Calculations on a surface Ru atom (bonded to 9 Ru, and to O of the adsorbate; 1.2 Å below the adsorbate-free surface's top heavy atom) beside intact adsorbed Si(OEt)4 on O-precovered Ru(0001) (0.25 ML, hcp sites, 2×2) (surface coverage 0.99 nm⁻²) with r²SCAN ΔSCF on r²SCAN+rVV10 geometries (remark: its lab check passed, but had no case like this) yield a Ru 3d5/2 binding energy (referenced to the Fermi level, calibrated to one measured line) of 279.59 eV, a ΔE_B(Ru 3d5/2) relative to the substrate line of -0.40 eV, a Ru 3d5/2 core-level shift excluding final-state screening, relative to the same line of the substrate of -0.34 eV and a core-hole screening contribution to the Ru 3d5/2 BE shift relative to the substrate signal of -0.06 eV.
Calculations on a surface Ru atom (bonded to 6 Al and 4 Ru, and to Cl of the adsorbate; level with the adsorbate-free surface's top heavy atom; one of 2 alike) beside reacted InCl3 (split into ClIn (on Ru) and 2 × Cl (on Al and Ru)) on clean (110)-oriented RuAl surface (surface coverage 1.00 nm⁻²) with PBEsol ΔSCF on r²SCAN+rVV10 geometries (remark: its lab check passed, but had no case like this; its calibration, in a metal, may not carry over; other products may be lower) yield a Ru 3d5/2 binding energy (referenced to the Fermi level, calibrated to one measured line) of 278.68 eV.